Simulation summary

formula & functional & result \\
\hline
P-4m2 CdZnTe2(001) [zincblende (100)] on Fd-3m Ge(100) & r2SCAN+rVV10 with HSE06 band edges & ΔE$_{v}$ (CdZnTe$_{2}$ relative to Ge) -0.983 eV; ΔE$_{c}$ (CdZnTe$_{2}$ relative to Ge) -0.124 eV \\
film of ZnTe(110) on InP(110) & r2SCAN+rVV10 with HSE06 band edges & ΔE$_{v}$ (ZnTe relative to InP) 0.290 eV; ΔE$_{c}$ (ZnTe relative to InP) 0.942 eV \\
film of InGaP$_{2}$(100) [zincblende (110)] on Mg$_{3}$Sb$_{2}$(0001) & r2SCAN+rVV10 with HSE06 band edges & ΔE$_{v}$ (InGaP$_{2}$ relative to Mg$_{3}$Sb$_{2}$) -0.480 eV; ΔE$_{c}$ (InGaP$_{2}$ relative to Mg$_{3}$Sb$_{2}$) 0.782 eV \\
film of NbFeSb(100) on Cu$_{2}$ZnGeTe$_{4}$(001) & r2SCAN+rVV10 with HSE06 band edges & ΔE$_{v}$ (NbFeSb relative to Cu$_{2}$ZnGeTe$_{4}$) -0.432 eV; ΔE$_{c}$ (NbFeSb relative to Cu$_{2}$ZnGeTe$_{4}$) 0.434 eV \\